{"compound": "Si(111) surface with each topmost Si atom bonded to one H atom", "system": "etch step (*Si)GeHCl2 + H2O(g) → *SiH + GeHCl2(OH)(g) (H2O breaking the last Ge-Si back bond), 1.15 nm² cell", "method": "HSE06-D3(BJ)//r2SCAN+rVV10 with a ωB97M-V cluster correction", "remark": "not checked against measurements", "adsorption energy of the pre-reaction complex (negative if exothermic) [eV]": -0.23, "net energy change from isolated reactants to isolated products [eV]": 0.39, "ΔE_rxn from isolated reactants to adsorbed products (before desorption) [eV]": 0.08, "desorption energy E_des of the volatile product [eV]": 0.31}
{"compound": "α-cristobalite SiO₂(101) with 4.9 single Si-OH groups per nm²", "system": "reaction O-WF5* + AlHMe2 → O-WHF4* + AlMe2F (ligand swap with a co-reactant; following O-H* + WF6 → O-WF5* + HF; the grafted W is bonded to one O of the surface), 1.63 nm² cell", "method": "rev-vdW-DF2//r2SCAN+rVV10", "remark": "not checked against measurements", "precursor-state adsorption energy before reaction (negative = bound) [eV]": -1.20, "E(separated products) − E(separated reactants) [eV]": -0.30, "reaction energy at the most stable site found, from separated reactants to separated products [eV]": -0.30, "energy of reaction from isolated reactants to adsorbed products, before any product desorbs [eV]": -1.62, "energy of desorption of the gaseous product [eV]": 1.32}
{"compound": "clean Si(001) (2×1) with two atomic layers of Ge on top", "system": "reaction Ge2H6(g) → GeH3* + GeH3* (dissociative adsorption; the two halves go to facing atoms of two dimer rows) at whichever two nearby dimer atoms give the lowest path (bare Ge and bare Ge), 2.36 nm² cell", "method": "HSE06-D3(BJ)//r2SCAN+rVV10", "remark": "not checked against measurements", "precursor-state adsorption energy before reaction (negative = bound) [eV]": -0.80, "reaction energy ΔE, separated reactants → product [eV]": -1.58, "energy of the product at the best site found, relative to the separated reactants [eV]": -2.15}
{"compound": "a-Al₂O₃ with an areal fluorine density of 7.2×10¹⁴ cm⁻²", "system": "ligand transfer F* + AlCl(CH3)2 → CH3* + AlFCl(CH3), which hands CH3 to a top Al atom (originally bonded to 2 O and 2 F), 1.11 nm² cell", "method": "ωB97M-V//r2SCAN+rVV10", "remark": "not checked against measurements; one patch of a glass that a learned potential made; the surface is metastable, as it has a lower form", "adsorption energy of the unreacted molecule (negative = exothermic) [eV]": -1.95, "energy of reaction between the separated reactants and the separated products [eV]": -0.14, "energy of reaction from the isolated reactants to the adsorbed products, without desorption [eV]": -1.43, "ΔE_des of the gaseous product [eV]": 1.30}
{"compound": "OH-covered a-InGaZnO₄ with 6.9 OH nm⁻²", "system": "reaction O-Sn(iPr)(NMe2)2* + H2O → O-Sn(iPr)(NMe2)(OH)* + HNMe2 (co-reactant's ligand exchange; following O-H* + Sn(iPr)(NMe2)3 → O-Sn(iPr)(NMe2)2* + HNMe2; the grafted Sn is bonded to two O of the surface), 1.16 nm² cell", "method": "RPBE//r2SCAN+rVV10", "remark": "not checked against measurements; one patch of a glass that a learned potential made", "precursor-state adsorption energy before reaction (negative = bound) [eV]": -0.42, "E(separated products) − E(separated reactants) [eV]": -0.68, "reaction energy at the most stable site found, from separated reactants to separated products [eV]": -0.68, "energy of reaction from isolated reactants to adsorbed products, before any product desorbs [eV]": -0.30, "energy of desorption of the gaseous product [eV]": -0.38}
{"compound": "hydrogen-passivated germanium (110) surface outside the reaction site", "system": "reaction SiCl4(g) → SiCl3* + Cl* (dissociative adsorption) at two bonded surface atoms (bare Ge and bare Ge), 1.36 nm² cell", "method": "HSE06-D3(BJ)//r2SCAN+rVV10 with a ωB97M-V cluster correction", "remark": "not checked against measurements", "precursor-state adsorption energy before reaction (negative = bound) [eV]": -0.49, "reaction energy ΔE, separated reactants → product [eV]": -1.66}
{"compound": "F/NH-terminated β-Si₃N₄(0001) (6.0 F/nm², 6.0 NH/nm²)", "system": "etch step (*N)2(*NH)SiF + HF(g) → (*N)2SiF2···*NH2 (HF adding across the Si-N back bond (to *NH)), 1.50 nm² cell", "method": "HSE06-D3(BJ)//r2SCAN+rVV10 with a ωB97M-V cluster correction", "remark": "not checked against measurements", "adsorption energy of the pre-reaction complex (negative if exothermic) [eV]": -0.19, "ΔE (separated reactants → product) [eV]": 0.28}
{"compound": "otherwise hydrogen-terminated 4H-SiC(0001̄) surface with steps one bilayer high", "system": "reaction C3H8(g) → CH(CH3)2* + H* (dissociative adsorption) at two neighbouring atoms of a step's edge (bare Si and bare Si), 2.62 nm² cell", "method": "rev-vdW-DF2//r2SCAN+rVV10", "remark": "not checked against measurements; a structure isn't fully relaxed; its electronic state is in doubt", "precursor-state adsorption energy before reaction (negative = bound) [eV]": -0.31, "reaction energy ΔE, separated reactants → product [eV]": -2.42}